Calculated properties

Within r²SCAN, an N dangling bond (backed by three Ga) with added F near the interface of Al2O3 on GaN(0001) (1.3 Å into the GaN from interface 2, the N face, (000-1), of GaN against Al2O3) (remark: one site in one model; a lower structure may be missing; the passivant doesn't stay bonded at the defect; the defect moves or rebonds away from this site; its depth differs with its charge; the same calculation in HSE06 missed its lab check) is found to have an energy of the -1/-2 transition level relative to the valence-band edge of GaN of 1.49 eV.
The Al interstitial (Al_i) in rock-salt PbSe was studied in r2SCAN+rVV10, where its nearest-neighbour Al–Se distance, charge state +3 equals 2.40 Å.
Within PBEsol ΔSCF on r2SCAN+rVV10 geometries, an F atom (bonded to W; one of 5 alike) of intact adsorbed WF6 on unpassivated germanium (100) in the p(2×2) tilted-dimer structure (0.78 nm⁻² coverage) (remark: its lab check passed, but had no case like this; partly dissociated, with a bond stretched by over 18%; less sure, as electrons probably drifted into a level that the hole pulls down) is found to have a F 1s BE (vs. E_vac of the adsorbate-free surface, one-point calibration to experiment) of 689.93 eV.
The etch step Cl2(g) → Cl (on a further Si and a further Si) + Cl (on the site's own Si), with the surface's Si-Si parted (the first reaction of Cl2 near the Si-Si back bond of (*Si)2SiF2; once the site has reacted with 1 F2) on fluorine-passivated Si(100)-2×1 surface with one fluorine atom on each dimer atom (1.18 nm² slab model) was studied in r2SCAN+rVV10 (remark: its k-points omit Γ, so the gap may be too wide), where its theoretical HOMO–LUMO gap of the thin slab before the step, including surface states equals 1.45 eV, its theoretical transition-state bandgap of the thin slab with surface states equals 1.22 eV and its theoretical E_gap (thin slab, incl. surface states, products adsorbed) equals 1.07 eV.
the reaction Ru(cymene)(chd)* → Ru(cymene)* + chd* on Ru(10-15) precovered with 5.9 O per nm² (1.69 nm² cell, chd: 1,3-cyclohexadiene, cymene: p-cymene) was studied in RPBE//rev-vdW-DF2 (remark: the layer rearranges into a higher form than its reference, and a lower one may exist; an adsorbate's ring lies on the surface, and has nearly left its metal; an adsorbed state may be short-lived; it may split as it lands; the barrier may be far too high, as the path may not begin at the reactant's lowest pose; the search may have missed a lower arrangement of the layer; the reactant is unbound in this method, so this means little), where its reaction barrier measured from the adsorbed reactant equals 0.10 eV.
The etch step (*C)2(*CF)CF + HF(g) → (*C)(*CF)CF2 + *CH (HF breaking the C-C back bond) on diamond(100)(2×1) with a single F on every dimer atom (1.01 nm² slab model) was studied in transition-state theory on HSE06-D3(BJ)//r2SCAN+rVV10 with a ωB97M-V cluster correction (remark: r2SCAN+rVV10 missed its lab check on barriers), where its log10 of the elementary-step rate per free surface site in s⁻¹ from the gas at p = 1 Torr and T = 25 °C equals -121.3, its log10 of the elementary-step rate per free surface site in s⁻¹ from the gas at p = 1 Torr and T = 250 °C equals -68.2 and its log10 of the elementary-step rate per free surface site in s⁻¹ from the gas at p = 1 Torr and T = 600 °C equals -39.9.
AlTi (No. 123) (L10 phase, relaxed shear along [100] on the (001) plane) was studied in RPBE (remark: not checked against measurements; in r2SCAN an instability sets in before the peak), where its γ_eng at τ_peak equals 21 %.
Within HISS, an In vacancy near the heterointerface of In0.5Ga0.5As grown pseudomorphically on InP(001) (interface 1, 8.1 Å into In0.5Ga0.5As, 4×As coordination) (remark: one site in one model; shallow levels aren't counted; the defect moves or rebonds away from this site) is found to have a stable charge state at the VBM of In0.5Ga0.5As of 3 e and a stable charge q at the In0.5Ga0.5As conduction-band edge Fermi level position of -3 e.
Within RPBE on r2SCAN+rVV10 geometries, a shorted capacitor of polar (Pca21) Hf0.5Zr0.5O2 (001) between Mo(110) electrodes (8 cation planes thick, ordered alloy, bcc Mo strained to fit the film, single domain, polarization counted from cubic fluorite, with Ge in place of all the outermost cations at its top interface, at the top electrode) (remark: the same calculation in r2SCAN+rVV10 missed its lab check; an interface reacted; includes any change in the interface's bonding) is found to have a ferroelectric modulation of the electron barrier height (polarisation away from minus towards the electrode) of 1.53 eV.
Within HSE06 on r2SCAN geometries, an O atom (bonded to 2 In and 2 Zn; 2.68 Å from the defect) at interstitial H (charge -1; as a hydroxyl; nearest metals Ga at 2.4 Å, In at 2.4 Å, Ga at 2.5 Å, Zn at 2.6 Å and Ga at 2.7 Å) in In-Ga-Zn oxide (amorphous, 1:4:1 metal atomic ratio) (remark: such values missed their lab check; a learned potential made the glass; metals trap two of the electrons, and in HSE06 such forms are almost never as stable as charge +1) is found to have a C_Q (e²qQ/h) of ¹⁷O of 2.14 MHz.
Within PBEsol, random substitution of rhodium by tantalum in Rh (No. 225) (c = 2.9/100 per lattice site) is found to have a ρ of 12.9 g cm⁻³ and a ΔV/V_0 vs. the defect-free crystal with equal site count (uncertainty ≥ 0.5 percentage points) of 0.8 %.
Within PBEsol, a lone Ni atom adsorbed on Pt(111) with both in-plane lattice constants expanded by 3% (remark: the same calculation in r2SCAN+rVV10 missed its lab check on metal adatoms) is found to have an adatom adsorption energy, E_ads = E(slab+atom) − E(slab) − E(atom) of -4.633 eV.
Within r2SCAN+rVV10, the removal of one surface atom as H2O(g) on MgO(111) after fluorination, with 13.1 bridging F/nm², plus 6.6 HF/nm² adsorbed (A = 0.92 nm² per surface cell) (remark: not checked against measurements; a rebuilt layer, which a real surface needn't reach; an upper bound) is found to have an energy cost of removal at the easiest site found, with any ligands abstracted from the surface of 1.27 eV.
W occupying the Ru sublattice at the Σ9 (221)[1-10] symmetric tilt boundary of CsCl-structured RuAl (GB solute coverage = 1.25 atoms nm⁻²) was studied in r²SCAN (remark: not checked against measurements), where its ΔE_seg, most stable site, referenced to the like site in bulk RuAl (negative for binding) equals -1.06 eV.
the first reaction intermediate formed when the HF2⁻ ion cleaves the Si-Ge bond of SiH2(GeH3)-GeH3 (a model cluster for SiGe) in aqueous solution (6 further explicit waters, etchant at 1 mol/L, associative path; at this point: adduct) was studied in B3LYP-D4/C-PCM, where its Si–Ge_LG distance (LG: leaving group) equals 2.495 Å, its length of the new Si-F bond equals 1.975 Å and its angle of the new bond relative to the bond to the leaving group equals 177 °.
Brittle cleavage parallel to the (0001) crystallographic plane of ZnS (No. 186) (wurtzite, cleaved between planes 2.34 Å apart, Zn-terminated on one face and S-terminated on the other) was studied in r²SCAN (remark: on a k-mesh that may miss the band edges), where its theoretical E_g (rigid opening δ = 0.15 Å) equals 2.63 eV, its theoretical E_g (rigid opening δ = 0.3 Å) equals 2.37 eV, its theoretical E_g (rigid opening δ = 0.45 Å) equals 2.03 eV, its theoretical E_g (rigid opening δ = 0.6 Å) equals 1.66 eV, its theoretical E_g (rigid opening δ = 0.64 Å) equals 1.56 eV and its theoretical E_g (rigid opening δ = 0.8 Å) equals 1.17 eV.